amorphous In-Ga oxide (In:Ga = 1:5), O atom (neighbours Ga at 1.78 Å (which has 4 O), Ga at 1.85 Å (5 O), Ga at 2.03 Å (5 O)), defect-free, quenched sample 3, 1 eV broadening, energy scale calibrated to ZnO's measured peak by r2SCAN with half a core hole (remark: such values missed their lab check; a learned potential made the glass) => O K-edge absorption threshold (taken at a cross-section of 0.25 Mb) 532.85 eV, normalized first moment of the O K-edge XAS spectrum over 528–548 eV 539.44 eV, energy of the 1st of 4 peaks in the oxygen K-edge X-ray absorption spectrum 535.2 eV, position of the 2nd of 4 oxygen K-edge absorption peaks 537.5 eV, energy of the 3rd of 4 peaks in the O K-edge XAS spectrum 540.9 eV, O K-edge XAS peak position (4th of 4 peaks) 544.9 eV
amorphous indium gallium zinc oxide with an atomic ratio of In:Ga:Zn = 1:4:1, O atom (bonded to 1 In, 2 Ga and 1 Zn; 3.37 Å from the defect) at an O vacancy (charge +2; the missing O was bonded to 3 In and 1 Ga; nearest metals In at 2.4 Å, In at 2.5 Å, In at 2.5 Å, Ga at 2.5 Å and Ga at 3.2 Å) by r2SCAN (remark: not checked against measurements; a learned potential made the glass; includes a lasting rearrangement of the glass; without the cell's charged background, about 0.2 eV higher per unit of positive charge; with the core hole its sign may differ) => ΔEB(O 1s, initial state) with respect to the pristine-film O average 0.07 eV, ΔEB(O 1s, initial state) with respect to the same site in the defect-free cell -0.16 eV
Zr adatom on a free-standing GaSe monolayer containing a single top-layer Se vacancy by HSE06+rVV10 on r2SCAN+rVV10 geometries (remark: not checked against measurements; a trap on the path costs more to leave; from below, a trap on the path costs more to leave; assumes that the spin changes freely) => energy barrier for penetration through the sheet from above, measured from the landing site 2.18 eV, activation energy for passing through the sheet from below, starting from the landing site 0.18 eV
amorphous indium gallium zinc oxide with an atomic ratio of In:Ga:Zn = 10:1:1, In atom (with a share of the trapped electrons; neighbours O at 2.14, 2.15, 2.17 and 2.30 Å; nearest metal In at 3.00 Å; 1.72 Å from the defect) at an O vacancy (charge 0; the missing O was bonded to 4 In; nearest metals In at 1.7 Å, In at 2.0 Å, In at 2.5 Å, In at 2.9 Å and Zn at 3.7 Å) by r2SCAN (remark: a learned potential made the glass) => excess s-electron population in the atomic sphere over that of the same atom in the absence of the defect 0.07
clean Re(0001), reaction AlMe3 → AlMe2* + Me* (dissociative adsorption), surface supercell of 1.05 nm² by r2SCAN+rVV10 => transition-state interatomic distance of the Al–C bond broken in the reaction 2.30 Å, lower bound on ν‡ (imaginary mode, absolute value) 95 1/cm
bixbyite yttria, Zr–F defect pair (ZrY–FO), most stable geometry for each charge state by DD-r2SCAN (remark: the supercell may bias an open shell's anisotropy; not checked against measurements) => lowest principal value of the force dipole tensor at defect charge q = +1, Fermi level at the top of the valence band (positive when it dilates the crystal) -5.3 eV, P2 (principal elastic dipole components ordered P1 ≤ P2 ≤ P3, positive = expansive), q = +1, EF = E_VBM -1.9 eV, maximum eigenvalue of the elastic dipole tensor Pij for q = +1 and EF = E_VBM (positive = expansive) -0.2 eV
tetragonal STO in I4/mcm, vanadium incorporated on the Ti sublattice, N↑ − N↓ equivalent to 0 μB at q = +1 and 1 μB at q = 0 by r2SCAN (remark: depends on the cell's size; may include a distortion of the host itself; such energies were too low in their lab check) => E_abs for electron photoemission to the conduction band from q = 0 (vertical) 1.52 eV, vertical emission energy for radiative hole capture at charge state 0 0.78 eV
w-AlN(0001) capacitor (Pt(111) electrodes, shorted, V = 0), 8 cation planes thick, fcc Pt strained to fit the film, single domain, with 1/3 F added for each outermost cation at its top interface, polarized toward the top interface, planes counted from the interface that the polarization points away from by r2SCAN+rVV10 (remark: not checked against measurements; an electrode reconstructed) => DOS at the Fermi level in cation layer 1 0.0062 per eV per cation, DOS at the Fermi level in cation layer 2 0.0011 per eV per cation, DOS at the Fermi level in cation layer 3 0.00012 per eV per cation, DOS at the Fermi level in cation layer 4 1.3e-05 per eV per cation, DOS at the Fermi level in cation layer 5 1.5e-05 per eV per cation, DOS at the Fermi level in cation layer 6 0.00014 per eV per cation
a 2-atom Co cluster on α-cristobalite SiO2(101) with 2.4 OSiMe3 and 2.4 OH per nm², lowest form found, unreacted with the surface by r2SCAN+rVV10 (remark: this method missed its lab check; may include a change of the surface itself; an atom lies within the surface; rests on an intact structure that is metastable against reacting with the surface) => Eb/n relative to isolated adatoms (positive = attractive) 0.94 eV, adatom detachment energy (one atom, final state an isolated adatom) 1.88 eV
rutile GeO2 in P42/mnm, Pd on Ge's site, charge -1, spin 1/2, about C2h symmetry, nucleus: Pd with 6 O at 1.97 to 2.08 Å, part of the defect and with the most spin by PBEsol on HSE06 geometries => local spin population from Voronoi analysis 0.596 electrons
the reaction AlCpCl* → AlCl* + (Cp)* on Al/Cu-terminated θ-CuAl2(101) by harmonic transition-state theory on optB88-vdW//rev-vdW-DF2 (remark: the same calculation in rev-vdW-DF2 missed its lab check on barriers) => log10 of the forward rate coefficient in s⁻¹ at 200 °C 8.4, log10 of the forward rate coefficient in s⁻¹ at 300 °C 9.1, log10 of the forward rate coefficient in s⁻¹ at 400 °C 9.6, log10 of the reverse rate coefficient in s⁻¹ per surface site at 300 °C, for unit coverages of the reacting species 10.6
Si–Ge bond cleavage in SiH2(OH)-Ge(SiH3)3 (a cluster model of SiGe) by HF2⁻ in aqueous solution, with 3 extra explicit water molecules and 1 M etchant, via an associative route by ωB97M-V/C-PCM//B3LYP-D4 (remark: this method missed its lab check; the change with temperature is unreliable; rough, as its top isn't a saddle; ωB97M-V's barriers for Ge and SiGe are far above those from measured etch rates) => log10(k_Eyring/s⁻¹) per bond at 80 °C with 1 mol/L etchant 5.4
molybdenum in Im-3m, Ti_Mo–S_Mo defect pair, 108 atoms in the defect-free supercell by r2SCAN (remark: not checked against measurements; only an order of magnitude, with no vibrational entropy) => common logarithm of the equilibrium pair formation constant at 100 °C (pairs over the product of unbound solutes, each normalised per host atom, at infinite dilution) 1.2, common logarithm of the equilibrium pair formation constant at 400 °C (pairs over the product of unbound solutes, each normalised per host atom, at infinite dilution) 0.7
bare Ir(111), surface Ir atom (bonded to H and 9 Ir; level with the adsorbate-free surface's top heavy atom; one of 2 alike) beside reacted SiH2(NHtBu)2 (split into C8H20N2Si (on Ir) and 2 × H (on Ir)), coverage 0.63 per nm² by r2SCAN ΔSCF on r2SCAN+rVV10 geometries (remark: its lab check passed, but had no case like this; other products may be lower) => Ir 4f7/2 BE (vs. EF, one-point calibration to experiment) 60.34 eV, Ir 4f7/2 BE shift from the substrate signal -0.47 eV, initial-state term of ΔEB(Ir 4f7/2) relative to the substrate line -0.49 eV, ΔBE_final(Ir 4f7/2) vs. substrate peak 0.02 eV
zinc oxide, Sb incorporated on the Zn sublattice (SbZn), net magnetization 0 μB (q = +3), 1 μB (q = +2), metastable geometry for q = +3 by DD-r2SCAN + one-dimensional multiphonon theory with HSE06 coupling (remark: one charge is never the lowest (negative U); from an extrapolated curve; near or past the s-wave limit, so it only shows fast capture; such values missed their lab check badly, and real capture can be far faster) => direct non-radiative multiphonon capture cross-section for electrons at 300 K, defect initially in charge state +3 1.2e-13 cm²
sapphire (aluminum oxide), Hf–F defect pair (HfAl–FO), charge -2, atom: F with 2 Al at 1.82 to 1.93 Å, 5 O at 2.16 to 2.36 Å and 1 Hf at 2.18 Å, part of the defect by HSE06 ΔSCF on r2SCAN geometries (remark: such values missed their lab check, which had only other elements) => ΔEB(F 1s) relative to F_O (q = +1) -4.30 eV
monoclinic zirconium dioxide, Ta–Si defect pair (TaZr–SiZr), charge 0, spin 1/2, about C1 symmetry, nucleus: Zr with 7 O at 2.04 to 2.28 Å, 3.47 Å from the atom with the most spin by DD-PBE0 on HSE06 geometries (remark: this charge is never the stable one) => local spin population from Voronoi analysis 0.012 electrons
H2* → 2 H* on the Si-terminated (112) surface of tetragonal WSi2 with 9.6 preadsorbed H atoms per nm², A = 1.24 nm² by RPBE//rev-vdW-DF2 (remark: the layer rearranges into a higher form than its reference, and a lower one may exist) => reverse barrier height, Eb,rev, from products at infinite separation on the surface 1.19 eV
pristine monoclinic WO3(001) slab after swapping 5.5 O atoms per nm² for 2 Cl atoms each, cell area 1.08 nm² by r2SCAN+rVV10 (remark: a rebuilt layer, which a real surface needn't reach) => number of back bonds broken in the simulation cell 3
the reaction CH2CH* → C2H2* + H* on Al-terminated Ni2Al3(10-11) by RPBE//rev-vdW-DF2 => activation energy (Ea) relative to the adsorbed reactant state 0.66 eV
titanium tantalum nitride TiTaN2 in I41/amd, Pd interstitial (Pd_i), ordered alloy by RPBE on r2SCAN geometries (remark: not checked against measurements) => Pd defect formation energy (reference: elemental bulk Pd) 8.38 eV
Cl2 on the fluorinated rutile TiO2(110) surface carrying 5.2 terminal and 5.2 bridging F atoms per nm², associative (non-dissociative) adsorption at 0.87 nm⁻² by rev-vdW-DF2//r2SCAN+rVV10 (remark: not checked against measurements; depends on the slab's thickness; the surface is metastable, as it has a lower form) => binding energy to the surface (negative if bound) -0.21 eV
clean Au(111), ordered monolayer of the amine C8H19N (R-NH2 → RNH2*, R = octyl), surface density 4.58 molecules per nm², 1 in each cell by optB88-vdW on rev-vdW-DF2 geometries (remark: not checked against measurements; without the herringbone reconstruction) => SAM formation energy per molecule vs the unfunctionalized surface and gas-phase precursor (negative if exothermic) -1.37 eV
the gas-phase protolysis Hf(NH2)3F + NH3 → Hf(NH2)4 + HF by PW6B95-D3(BJ)//ωB97X-D3(BJ) (remark: the same calculation in ωB97M-V missed its lab check on transition metals' reaction enthalpies) => 298 K reaction enthalpy 124.5 kJ mol⁻¹